Relaxed structures from a DFT study of the aqueous equilibrium [WO(H2PO4)2(OH)2(H2O)] ⇌ [WO2(H2PO4)2(OH)(H2O)]⁻ + H⁺; ligand, in any protonation state: phosphate

They can include metastable forms and fragments. Learned potentials proposed many of the starting structures.

A dissolved species (7 H, 12 O, 2 P and 1 W atoms, charge -1, singlet), relaxed in B3LYP-D4 in a continuum of water:
22
pbc="F F F"
W -0.075 1.395 -1.393
O -1.27 -1.622 1.453
P -0.942 -1.722 0.004
O -1.002 -0.458 -0.824
O -1.913 -2.81 -0.625
O 0.554 -2.255 -0.236
O -0.478 1.839 0.515
P -0.205 1.755 2.037
O -0.343 3.036 2.766
O 1.256 1.153 2.186
O -1.207 0.696 2.639
O -1.514 2.087 -2.066
O 1.136 2.619 -1.619
O 1.766 0.226 -0.259
O 0.546 0.304 -2.864
H -1.822 -2.941 -1.586
H 0.824 -3.002 0.326
H 1.59 0.738 1.345
H -1.22 -0.206 2.183
H 2.624 0.427 -0.668
H 1.654 -0.749 -0.289
H 0.043 -0.509 -3.024

A dissolved species (7 H, 12 O, 2 P and 1 W atoms, charge -1, singlet), relaxed in B3LYP-D4 in a continuum of water:
22
pbc="F F F"
W -0.372 -0.47 -1.868
O 1.169 1.75 1.528
P 1.836 1.004 0.413
O 0.997 0.816 -0.84
O 2.351 -0.424 0.88
O 3.16 1.744 -0.061
O -1.648 0.353 -0.522
P -2.008 0.47 0.969
O -1.608 -0.728 1.767
O -3.57 0.732 0.938
O -1.413 1.81 1.535
O -0.63 0.672 -3.144
O -1.451 -1.776 -2.253
O 1.256 -1.312 -2.465
O 0.161 -1.777 0.113
H 1.662 -1.119 0.703
H 3.609 2.265 0.628
H -0.504 -1.579 0.834
H -4.002 0.76 1.81
H -0.394 1.821 1.575
H 1.271 -2.281 -2.483
H 0.127 -2.732 -0.057

A dissolved species (7 H, 12 O, 2 P and 1 W atoms, charge -1, singlet), relaxed in B3LYP-D4 in a continuum of water:
22
pbc="F F F"
W 1.771 0.999 -0.198
O 0.884 -0.658 3.904
P 0.345 -0.607 2.528
O 1.063 0.361 1.576
O 0.491 -2.002 1.739
O -1.187 -0.267 2.555
O -0.349 1.25 -0.601
P -1.656 0.547 -0.881
O -2.376 -0.06 0.275
O -2.666 1.558 -1.579
O -1.276 -0.547 -1.992
O 3.373 0.365 0.016
O 1.919 2.664 0.27
O 1.187 -1.205 -0.791
O 1.886 1.128 -2.119
H -2.308 2.033 -2.35
H 0.064 -2.769 2.157
H 0.934 -1.737 -0.006
H -1.985 -1.176 -2.215
H 0.409 -1.231 -1.383
H -1.651 -0.192 1.653
H 1.128 1.546 -2.558

A dissolved species (7 H, 12 O, 2 P and 1 W atoms, charge -1, singlet), relaxed in B3LYP-D4 in a continuum of water:
22
pbc="F F F"
W 1.104 -0.417 -0.706
O 0.394 0.82 0.766
P -0.383 2.144 0.848
O 0.147 3.058 -0.34
O 0.049 2.895 2.172
O -1.863 2.022 0.864
O -0.723 -0.722 -1.159
P -2.187 -1.223 -0.681
O -2.781 -2.071 -1.751
O -3.012 0.137 -0.609
O -2.002 -1.812 0.698
O 2.745 -0.448 0.238
O 1.473 0.905 -1.749
O 1.571 -1.931 -1.76
O 0.56 -1.88 0.982
H 0.678 2.575 -1.009
H 1.004 3.064 2.263
H -2.609 0.84 -0.021
H 2.89 -1.034 1
H 2.499 -2.19 -1.88
H -0.452 -1.955 1.004
H 0.899 -2.776 0.832

A dissolved species (7 H, 12 O, 2 P and 1 W atoms, charge -1, singlet), relaxed in B3LYP-D4 in a continuum of water:
22
pbc="F F F"
W 1.182 0.137 -0.038
O 0.071 1.634 -0.792
P -1.197 2.5 -0.579
O -2.095 1.706 0.447
O -1.923 2.885 -1.804
O -0.715 3.833 0.155
O -0.119 -1.137 -1.105
P -0.9 -2.425 -0.774
O -1.749 -3.004 -1.838
O 0.193 -3.494 -0.314
O -1.771 -2.082 0.514
O 2.19 0.189 -1.651
O 2.175 1.081 0.986
O -0.35 0.017 1.309
O 1.857 -1.563 0.587
H -0.221 3.69 0.982
H 0.948 -3.034 0.134
H 2.464 -1.575 1.344
H 2.951 0.787 -1.739
H -1.355 -1.328 1.021
H -1.545 1.003 0.927
H -0.092 0.18 2.23

A dissolved species (5 H, 11 O, 2 P and 1 W atoms, charge -1, singlet), relaxed in B3LYP-D4 in a continuum of water:
19
pbc="F F F"
W -0.311 1.279 -0.739
O 1.752 1.107 0.081
P 2.136 -0.103 -0.808
O 0.691 -0.27 -1.5
O 3.257 0.067 -1.762
O 2.378 -1.398 0.056
O -1.896 -2.208 0.037
P -0.988 -1.512 1.13
O -0.786 -0.038 0.78
O 0.268 -2.296 1.281
O -1.913 -1.563 2.42
O 0.443 2.458 -2.018
O -0.592 2.609 0.568
O -1.839 1.069 -1.485
H -1.541 -1.131 3.209
H 0.056 2.783 1.273
H 1.577 -1.741 0.571
H -2.697 -1.719 -0.223
H 0.007 2.606 -2.873

A dissolved species (3 H, 10 O, 2 P and 1 W atoms, charge -1, singlet), relaxed in B3LYP-D4 in a continuum of water:
16
pbc="F F F"
W 0.599 0.674 1.042
O -3.389 -1.415 1.137
P -2.462 -0.477 0.483
O -1.063 -0.365 1.148
O -3.096 0.978 0.471
O -2.086 -0.834 -1.017
O 2.48 0.873 0.33
P 2.608 -0.485 -0.485
O 1.171 -0.987 -0.123
O 2.549 -0.111 -2.029
O 3.771 -1.331 -0.154
O 0.932 0.87 2.724
O -0.045 2.159 0.445
H -2.511 1.684 0.137
H -2.847 -0.998 -1.603
H 3.388 -0.236 -2.507

A dissolved species with 12 outer waters (31 H, 24 O, 2 P and 1 W atoms, charge -1, singlet), relaxed in B3LYP-D4 in a continuum of water:
58
pbc="F F F"
W 0.106 0.076 -2.506
O 1.732 1.846 1.135
P 2.291 0.924 0.08
O 1.557 1.01 -1.246
O 2.233 -0.588 0.581
O 3.805 1.189 -0.212
O -1.1 1.267 -1.367
P -1.666 1.531 0.034
O -1.837 0.251 0.819
O -2.993 2.315 -0.179
O -0.723 2.547 0.789
O 0.348 1.224 -3.779
O -1.261 -0.873 -3.068
O 1.497 -1.136 -2.913
O -0.045 -1.232 -0.504
H 1.363 -1.001 0.288
H 4.429 1.362 0.59
H -0.752 -0.86 0.086
H -3.516 2.557 0.687
H 0.243 2.254 0.95
H 1.582 -2.093 -2.583
H -0.229 -2.209 -0.601
O -2.743 -3.033 -2.105
H -3.234 -2.541 -1.409
H -2.241 -2.32 -2.561
O -3.89 -1.296 -0.252
H -4.595 -1.411 0.402
H -3.181 -0.786 0.202
O 3.244 2.517 3.302
H 2.999 1.951 4.05
H 2.618 2.271 2.576
O 4.2 -0.283 -2.777
H 4.246 0.233 -1.953
H 3.257 -0.546 -2.838
O 5.32 1.678 1.785
H 4.653 1.963 2.466
H 5.726 0.872 2.139
O -0.565 -3.833 -0.8
H -0.768 -4.313 0.016
H -1.434 -3.682 -1.27
O -3.977 0.076 -2.752
H -3.056 -0.154 -2.979
H -4.094 -0.338 -1.873
O -1.903 4.288 2.7
H -1.386 3.72 2.092
H -1.539 4.108 3.581
O -3.584 0.37 2.965
H -2.897 0.263 2.267
H -3.096 0.372 3.802
O 1.873 -3.566 -2.079
H 1.051 -3.801 -1.596
H 2.554 -3.392 -1.385
O -4.172 2.883 2.005
H -4.063 2.014 2.467
H -3.464 3.454 2.391
O 3.796 -2.784 -0.26
H 3.919 -3.344 0.522
H 3.363 -1.972 0.077

A dissolved species with 12 outer waters (31 H, 24 O, 2 P and 1 W atoms, charge -1, singlet), relaxed in B3LYP-D4 in a continuum of water:
58
pbc="F F F"
W 0.54 -0.475 -0.696
O 1.744 1.488 2.858
P 2.565 0.775 1.817
O 1.869 0.661 0.456
O 2.914 -0.707 2.287
O 3.942 1.478 1.641
O -0.839 0.571 0.307
P -1.482 0.909 1.672
O -1.482 -0.283 2.587
O -2.898 1.483 1.392
O -0.688 2.125 2.285
O 0.712 0.64 -2.036
O -0.646 -1.613 -1.298
O 2.038 -1.653 -0.973
O 0.538 -1.627 1.352
H 2.139 -1.296 2.098
H 4.366 1.428 0.678
H -0.146 -1.242 1.955
H -3.211 1.457 0.394
H 0.279 1.902 2.533
H 1.798 -2.595 -1.135
H 0.27 -2.593 1.266
O 2.855 2.448 -2.139
H 3.039 2.581 -3.081
H 2.098 1.823 -2.115
O -3.343 -1.363 -1.115
H -2.388 -1.503 -1.318
H -3.83 -1.875 -1.779
O 0.349 -0.1 4.743
H 0.969 0.442 4.214
H -0.384 -0.243 4.109
O -3.591 1.346 -1.026
H -2.821 1.736 -1.515
H -3.541 0.366 -1.17
O -0.456 -4.061 1.164
H -1.36 -3.664 1.137
H -0.217 -4.281 0.241
O -2.798 -2.565 1.416
H -2.39 -1.799 1.873
H -3.093 -2.197 0.557
O -6.025 2.429 -1.834
H -5.159 2.036 -1.581
H -6.116 2.232 -2.778
O 0.673 -4.058 -1.436
H -0.001 -3.407 -1.715
H 0.785 -4.663 -2.185
O 4.904 1.375 -0.674
H 4.902 0.406 -0.888
H 4.197 1.766 -1.248
O -0.413 4.055 0.039
H -0.756 3.519 -0.706
H -0.466 3.464 0.811
O -1.382 2.495 -2.143
H -1.444 2.939 -3.003
H -0.651 1.844 -2.232
O 4.741 -1.298 -1.073
H 5.026 -1.619 -1.942
H 3.763 -1.439 -1.054
